crystal  theory  remark  E_a relative to separately adsorbed reactants [eV]
reaction MoCp2Cl2* + Al(CH3)3* → MoCp2Cl* + Al(CH3)3Cl* on Mo(110)  r2SCAN+rVV10//rev-vdW-DF2  the same calculation in rev-vdW-DF2 missed its lab check; the barrier may be far too high, as the path may not begin at the reactant's lowest pose; only an estimate, as no saddle converged  0.55
reaction CoCp(CO)2* + O* → Co(CO)2* + cyclo[CH(O)CHCHCHCH]* on Co(0001)  rev-vdW-DF2  this method missed its lab check; the path may rise further; a lower path, on which other bonds change too, may exist; only an estimate, as no saddle converged  2.76
the reaction ZnF* + H* → Zn* + HF* on Pt(111)  r2SCAN+rVV10//rev-vdW-DF2  the same calculation in rev-vdW-DF2 missed its lab check; the path's real top is probably higher; only an estimate, as no saddle converged; the top lies below the separated reactants or products  0.85
reaction Al(CH₃CH(CH₂)CH₃)2* + CuCl* → Al(CH₃CH(CH₂)CH₃)2Cl* + Cu* on Al/Cu-terminated θ-CuAl₂(101)  RPBE//rev-vdW-DF2  the saddle is only one stage's, and another may be higher; DFT didn't follow the whole path  0.07